Computed values

PBEsol on HSE06 geometries predicts that the (Lu$_{Hf}$–Zr$_{Hf}$) defect complex in monoclinic hafnium oxide (charge 0, spin 1/2, about C1 symmetry, nucleus: Lu with 7 O at 2.14 to 2.33 Å, part of the defect, 2.25 Å from the atom with the most spin) (remark: the isotropic part lacks core polarization) has an isotropic ¹⁷⁵Lu hyperfine coupling a of -19.5 MHz and an anisotropic ¹⁷⁵Lu hyperfine constant b (A∥ = a + 2b) of 2.35 MHz.